Computed values

| Crystal | Theory | Result |
|---|---|---|
| wurtz-stannite Cu2HgSiSe4(010) grown on monoclinic MgGeO3(11-1) | r²SCAN+rVV10 with HSE06 band edges | valence-band edge of Cu2HgSiSe4 above that of MgGeO3 3.17 eV; conduction-band edge of Cu2HgSiSe4 above that of MgGeO3 -0.37 eV |
| rock-salt LiH(100) grown on orthorhombic Au2O3(110) | r²SCAN+rVV10 with HSE06 band edges | valence-band edge of LiH above that of Au2O3 -1.09 eV; conduction-band edge of LiH above that of Au2O3 0.37 eV |